Computed values

At the r2SCAN with semicore states level, an O atom (bonded to 2 Ga and 1 Zn at 1.83 to 1.99 Å) in amorphous In-Ga-Zn oxide (In:Ga:Zn = 1:2:1) (defect-free, quenched sample 6) (remark: such values missed their lab check; a learned potential made the glass) shows a quadrupole coupling C_Q of ¹⁷O of -4.82 MHz.

According to r²SCAN, a Zn atom (bonded to 4 O; 2.90 Å from the defect) at an O vacancy (charge 0; the missing O was bonded to 2 Ga and 2 Zn; nearest metals Ga at 1.5 Å, Zn at 1.5 Å, Ga at 1.9 Å, Zn at 2.9 Å and Ga at 3.5 Å) in a-Ga-Zn-O (cation ratio Ga:Zn = 1:2) (remark: such values missed their lab check; a learned potential made the glass) has a quadrupole coupling C_Q of ⁶⁷Zn of 33.2 MHz and a field-gradient asymmetry η of 0.43.

According to a collision-limit estimate on r2SCAN-D4//PBE0-D3(BJ), the gas-phase reaction In(NMe2)2(OH) → In(NMe2)2 + OH (remark: not checked against measurements) has a log10 of an upper bound on the high-pressure rate constant in s⁻¹ (300 °C) of -11.7.

According to r2SCAN+rVV10 on rev-vdW-DF2 geometries, an ordered monolayer of the carboxylic acid C7H5F9O2 (R-COOH → RCOO* + ½ H2, R = 1H,1H,2H,2H-perfluorohexyl) on uncoated RuAl(110) substrate (3.19 molecules per nm², 2 per cell) (remark: not checked against measurements; r2SCAN+rVV10's magnetism here may be an artefact) has a reaction energy per molecule (from the uncoated surface and the gas, negative if favourable) of -1.84 eV and a work function of the uncoated surface of 4.82 eV.

According to r²SCAN, the Si-vacancy pair (SiSb–VSb) in GaSb (charge +2) has a Bader charge of Ga (one atom 1.8 Å from the defect's centre) of 0.24 e, a Bader charge of Ga (mean over 2 atoms 3.3 Å from the defect's centre) of 0.29 e, a Bader charge of Sb (mean over 2 atoms 3.7 Å from the defect's centre) of -0.31 e, a Bader charge of Ga (mean over 2 atoms 3.9 Å from the defect's centre) of 0.30 e, a Bader charge of Ga (one atom 4.4 Å from the defect's centre) of 0.27 e and a Bader charge of Sb (one atom 4.8 Å from the defect's centre) of -0.30 e.

At the GGA-PBEsol level, polar orthorhombic ZrO₂ (space group 29) with cation-site Zn at 3.12% and compensating O vacancies on 1.56% of the O sublattice (clamped to the polar phase's (001) plane at +2% biaxial strain, in its own lowest orientation, one quasi-random Zr31ZnO63 cell) (remark: not checked against measurements) shows an energy relative to the polar Pca21 film of -12.6 meV per formula unit.

At the r2SCAN with HSE06 band edges + a polaron self-interaction correction level, Ag at the Zn position (AgZn) in cubic ZnS (in the growth that favours it most, with chemical potentials relative to the elements of -0.17 eV for Ag and -1.93 eV for Zn) (remark: not checked against measurements) shows a formation energy with Fermi level at valence band top (charge 0) of 0.94 eV.

At the HSE level, a threefold-coordinated N with a dangling bond (bonded to two Si and one Ga) near Si₃N₄/Al₀.₂₅Ga₀.₇₅N interfaces on polar Al₀.₂₅Ga₀.₇₅N faces (1.3 Å into the amorphous Si3N4 from interface 1, the metal face, (0001), of Al0.25Ga0.75N against Si3N4, Fermi level at the VBM of Al0.25Ga0.75N, against H2 molecules) (remark: one site in one model; not checked against measurements) shows a formation energy from the H-passivated site (charge +1) of 1.01 eV and a formation energy from the H-passivated site (charge -1) of 3.48 eV.